compound  symmetry  system  theory  remark  result
Cu  Fm-3m  (110) surface, 5.0 Å film  WC  doubtful  D(E) averaged from about 0.2 eV below to about 0.2 eV above EF 0.375 states/eV per atom
monoclinic MnSi₄Ta (100) surface  #12  15.6 Å film  DFT-PBEsol  -  D(E) averaged from about 0.2 eV below to about 0.2 eV above EF 0.426 states/eV per atom; spin polarisation near the Fermi level 3.59 %; maximum atom-resolved spin moment 1.505 Bohr magnetons
CaPd2Ge2  I4/mmm  (100) surface, 8.7 Å film  DFT-PBE  -  D(E) averaged from about 0.2 eV below to about 0.2 eV above EF 0.550 states/eV per atom
half-Heusler CoSbTa  -  -  DFT-PBE  -  D(E) averaged from about 0.2 eV below to about 0.2 eV above EF 1.087 states/eV per atom; average Fermi velocity 2.842 10⁵ m/s
tetragonal KMnP (100) surface  #129  9.5 Å film  DFT-PBE  not the ground state  D(E) averaged from about 0.2 eV below to about 0.2 eV above EF 0.593 states/eV per atom; spin polarisation near the Fermi level -19.42 %; maximum atom-resolved spin moment 2.738 Bohr magnetons
tetragonal As₂BaCo₂ (101) surface  #139  3.7 Å film  DFT-PBEsol  -  D(E) averaged from about 0.2 eV below to about 0.2 eV above EF 0.992 states/eV per atom; spin polarisation near the Fermi level -59.09 %; maximum atom-resolved spin moment 0.797 Bohr magnetons
orthorhombic B₂Ru (100) surface  #59  4.3 Å film  DFT-r2SCAN  -  D(E) averaged from about 0.2 eV below to about 0.2 eV above EF 0.386 states/eV per atom
orthorhombic CGe₄Si₃Sn₂ (010) surface  #44  7.9 Å film  DFT-r2SCAN  -  D(E) averaged from about 0.2 eV below to about 0.2 eV above EF 0.345 states/eV per atom
trigonal CoMnS₂  #164  -  DFT-PBEsol  -  D(E) averaged from about 0.2 eV below to about 0.2 eV above EF 0.560 states/eV per atom; spin polarisation near the Fermi level 11.99 %; maximum atom-resolved spin moment 2.474 Bohr magnetons
cubic Te (111) surface  #221  3.6 Å film  DFT (LDA)  -  D(E) averaged from about 0.2 eV below to about 0.2 eV above EF 0.786 states/eV per atom
orthorhombic AsNbPTa (100) surface  #44  8.4 Å film  DFT-PBE  -  D(E) averaged from about 0.2 eV below to about 0.2 eV above EF 0.600 states/eV per atom
Ta2Nb3CN4  I4/mmm  (110) surface, 6.6 Å film  DFT-PBEsol  -  D(E) averaged from about 0.2 eV below to about 0.2 eV above EF 0.592 states/eV per atom